Bi4PtIr in P2/m, no. 10
functional: r2SCAN+rVV10
second-order elastic constant C44: 14.8 GPa
second-order elastic constant C55: 29.4 GPa
second-order elastic constant C66: 28.4 GPa
second-order elastic constant C15: 0.0 GPa
second-order elastic constant C25: 12.1 GPa
second-order elastic constant C35: -11.5 GPa

CuCaCsH4 in P2_1/m, no. 11
functional: DFT (r2SCAN)
second-order elastic constant C46: 1.1 GPa

Sr3SF3 in R-3, no. 148
functional: DFT (r2SCAN)
second-order elastic constant C15: -1.2 GPa

Zn2AgCa3 in P4/mmm, no. 123
functional: DFT (r2SCAN)
second-order elastic constant C11: 55.1 GPa
second-order elastic constant C12: 29.4 GPa
second-order elastic constant C13: 28.9 GPa
second-order elastic constant C33: 55.8 GPa
second-order elastic constant C44: 24.6 GPa
second-order elastic constant C66: 30.6 GPa

CuY6S5 in C2/m, no. 12
functional: DFT (r2SCAN)
second-order elastic constant C46: 20.0 GPa

AlZn2Y3 in P-3m1, no. 164
functional: DFT (r2SCAN)
second-order elastic constant C11: 133 GPa
second-order elastic constant C12: 38.5 GPa
second-order elastic constant C13: 26.1 GPa
second-order elastic constant C33: 146 GPa
second-order elastic constant C44: 37.3 GPa
second-order elastic constant C14: -16.4 GPa

AlPt3Fe in C2/c, no. 15
functional: DFT (r2SCAN)
second-order elastic constant C44: 73.6 GPa
second-order elastic constant C55: 77.3 GPa
second-order elastic constant C66: 82.9 GPa
second-order elastic constant C15: 26.5 GPa
second-order elastic constant C25: -38.1 GPa
second-order elastic constant C35: 21.1 GPa

GaY4Te3 in Cmmm, no. 65
functional: r2SCAN+rVV10
second-order elastic constant C44: 25.4 GPa
second-order elastic constant C55: 66.0 GPa
second-order elastic constant C66: 27.3 GPa

MgGeAs2 in I-42d
functional: DFT (r2SCAN)
second-order elastic constant C11: 92.2 GPa
second-order elastic constant C12: 43.4 GPa
second-order elastic constant C13: 48.3 GPa
second-order elastic constant C33: 73.8 GPa
second-order elastic constant C44: 42.0 GPa
second-order elastic constant C66: 34.6 GPa

Rh3Ge2 in P-3m1, no. 164
functional: DFT (r2SCAN)
second-order elastic constant C11: 304 GPa
second-order elastic constant C12: 152 GPa
second-order elastic constant C13: 156 GPa
second-order elastic constant C33: 223 GPa
second-order elastic constant C44: 82.5 GPa
second-order elastic constant C14: -13.4 GPa

In11Ba3 in Immm, no. 71
functional: DFT (r2SCAN)
second-order elastic constant C44: 13.0 GPa
second-order elastic constant C55: 22.8 GPa
second-order elastic constant C66: 21.5 GPa

LiNiPO4 in Cmcm
functional: r2SCAN+U
second-order elastic constant C44: 77.8 GPa
second-order elastic constant C55: 58.3 GPa
second-order elastic constant C66: 62.0 GPa